Computed values

We ran ωB97M-V//ωB97X-D3(BJ) on the gas-phase reaction MoOCl4 + Si(OH)(OSiH3)3 → MoO(OH)Cl3 + SiCl(OSiH3)3 (second reactant: a molecular model of a lone silanol; surface modeled: silica) (remark: not checked against measurements) and found that its reaction Gibbs free energy (T = 100 °C, p = 1 bar) is 8.1 kJ mol⁻¹, its reaction Gibbs free energy (T = 200 °C, p = 1 bar) is 7.8 kJ mol⁻¹, its reaction Gibbs free energy (T = 300 °C, p = 1 bar) is 7.7 kJ mol⁻¹ and its reaction Gibbs free energy (T = 400 °C, p = 1 bar) is 7.6 kJ mol⁻¹.